compound, space group, case, theory, remark, calculated lowest direct band-gap energy E_dir [eV], experiment
hexagonal Zn4InAlO7 (zinc indium aluminum oxide), P6_3/mmc, -, HSE, -, 2.877, -
rhombohedral RbCsClI, R3m, -, LDA, -, 3.732, -
CsCl-type CsI, Pm-3m, -, SCAN, -, 4.566, band gap 6.37 eV
Cs2LiVS4, Fddd, -1.2% uniaxial strain along [010], GGA-PBE, -, 1.605, -
tetragonal ZnPb3O4 (zinc lead oxide), P4mm, uniaxial strain ε = -0.5% along [100], revPBE+D3(BJ), -, 1.748, -
trigonal YGaAlN3 (yttrium gallium aluminum nitride), P3m1, with the lattice vectors of ScGaAlN3, LDA, -, 2.420, -
cubic InAgCs2Cl6, -, -, r²SCAN, -, 1.556, -
Li2RhInO4, P-3m1, -, GGA-PBEsol, -, 0.417, -
monoclinic NaKH2S2, Pm, "-1.5% biaxial strain in (001), no Poisson relaxation", GW (G0W0@LDA), -, 4.962, -
trigonal PbCdTe2 (lead cadmium telluride), P3m1, -, HSE, -, 1.942, -
monoclinic Mo4SSe7, Pm, uniaxial strain ε = +2.4% along [100], HSE06@PBE, -, 1.518, -
monoclinic GeSiN2O, Cm, -, HSE06@PBE, -, 4.930, -
GeSb2S4, -, "freestanding sheet, biaxially strained in plane by +0.5%", rev-vdW-DF2, doubtful: the gap is so narrow that the bands may be crossed or inverted, 0.375, -
tetragonal Pb3HfTi2O9 (lead hafnium titanium oxide), P4/mmm, -, GGA-PBE, -, 1.671, -
tetragonal NiKPS4, P4_2/mnm, "+3% biaxial strain in (001), no Poisson relaxation", TPSS, -, 1.009, -
trigonal Zn5MgS4Te2, P3m1, "(0001) biaxial strain, ε = +3%", HSE06@PBE, -, 1.189, -